Formula; Space group; Case; Method; Remark; Result
AgAuZn₂; Fm-3m; (110)-oriented single crystal, current direction [1-10], completely diffuse boundary scattering at the surfaces; r2SCAN + a Boltzmann size-effect model; "not checked against measurements; its bulk resistivity comes from a calculation that missed its lab check"; "resistivity of a 5 nm wide square wire at 295 K 24.6 micro-ohm cm; resistivity of a 10 nm wide square wire at 295 K 15.3 micro-ohm cm; resistivity of a 20 nm wide square wire at 295 K 10.7 micro-ohm cm"
thermal Ir ALD on Ir(111) using (MeCp)Ir(COD) followed by N₂O; -; doses: 10 Pa for 2 s then 100 Pa for 10 s, with 5 s purges, cod: 1,5-cyclooctadiene; a mean-field microkinetic model on rev-vdW-DF2 (worse than guessing on published processes); "this model missed its lab check; the model has no sink for the precursor's carbon, so any that stays limits growth; no sign that the precursor is stable; rests on which adsorbates are assumed to crowd each other; the precursor may go on decomposing, so the real window may end far lower; the film may be impure; near this end, the outcome rests on a by-product's vapour pressure, which is very unsure; near this end, etching may be this functional's error"; high-temperature end of the ALD window for a scan from 50 to 400 °C 375 °C
Li–Ar pair (neutral atoms, isolated); -; lowest electronic state located, positive if the negative end points away from Ar; scalar-relativistic r2SCAN; -; dipole moment at a separation of 3.25 Å 1.07 D
gas-phase reaction [BH2I]2 → 2 BH2I; -; -; a collision-limit estimate on ωB97M-V//PBE0-D3(BJ); not checked against measurements; "upper-limit estimate of log10(k∞ / s⁻¹) at T = 200 °C 6.9; upper-limit estimate of log10(k∞ / s⁻¹) at T = 300 °C 8.9; upper-limit estimate of log10(k∞ / s⁻¹) at T = 400 °C 10.3"
gaseous VCl2; -; name: vanadium dichloride; ωB97M-V without VV10//ωB97X-D3(BJ); -; μ_tot 0.00 D
gas-phase electron-impact dissociative ionization SeO₂ + e⁻ → O⁺ + SeO + 2e⁻; -; -; B2GP-PLYP-D3(BJ)//ωB97X-D3(BJ); not checked against measurements; Eth (thermochemical, 0 K) 17.73 eV
a-In–Ga–Zn–O with cation ratio In:Ga:Zn = 4:2:3; -; "O atom (bonded to 3 In; 2.87 Å from the defect) at interstitial H (charge -1; as H on metal; nearest metals In at 1.7 Å, In at 2.4 Å, In at 3.1 Å, Zn at 3.3 Å and Zn at 3.6 Å)"; r2SCAN; "not checked against measurements; a learned potential made the glass; usually not the lowest form at this charge; without the cell's charged background, about 0.2 eV higher per unit of positive charge; with the core hole its sign may differ"; "O 1s XPS binding energy shift (initial-state approximation) referenced to the mean of all O sites in the defect-free film -0.35 eV; initial-state oxygen 1s core-electron binding energy minus that of the same atom without the defect -0.09 eV"
anatase TiO₂(001) with a terminal hydroxyl coverage of 4.7 OH/nm²; -; reaction O-H* + AlMe3 → O-AlMe2* + CH4 (first ligand exchange), surface supercell of 1.28 nm²; RPBE//r2SCAN+rVV10; r2SCAN+rVV10 missed its lab check on barriers; "forward reaction barrier from the adsorbed state 0.36 eV; ΔETS with reactants at infinite separation as reference -0.05 eV"
rhodium aluminide; Pm-3m; freestanding 0.45-nm-thick (100)-oriented thin film, 3 atomic layers, symmetric Al termination; RPBE on rescaled r2SCAN geometries; "the relaxation wasn't fully converged; functionals differ widely on its moments"; density of states at the Fermi level 0.893 states/(eV atom)
In-Ga-O in the amorphous phase (In:Ga at. ratio 3:1); -; metal with a share of the trapped electrons at an O vacancy (charge 0); r2SCAN; "such values missed their lab check, which had only other elements; a learned potential made the glass; some sites may ionize in a larger cell; some sites aren't minima in HSE06; some sites include a lasting rearrangement of the glass"; mean magnitude of the ¹¹⁵In quadrupolar coupling constant C_Q over the 5 sites coordinated by 5 O 188 MHz
Be-doped GaAs (F-43m, 6.25% of Ga sites substituted, 1.4×10²¹ cm⁻³); -; neutral dopants arranged periodically, fixed undoped r2SCAN cell, without spin-orbit interaction; TASK on r2SCAN geometries; not checked against measurements; "change in VBM energy due to doping, with the host atom cores as reference 0.100 eV; spectral weight retained by the valence band edge 99 %; percentage contribution of beryllium to the valence band maximum (VBM) 0.9 %; dopant-induced CB edge shift (host-core reference) 0.179 eV; Bloch spectral weight of the CB edge 98 %; Be contribution to the conduction band minimum 1.2 %"
IGZO; P2/m; hydrogen interstitial next to a lithium substitutional on zinc (Hᵢ–Li_Zn), Ga and Zn ordered in rows, charge +1, spin 1/2, about C1 symmetry, nucleus: Ga with 5 O at 1.85 to 2.11 Å, 1.97 Å from the atom with the most spin; DD-PBE0 on HSE06 geometries; -; "⁶⁹Ga quadrupole coupling constant 24.0 MHz; Voronoi atomic spin population ρ -0.010 electrons"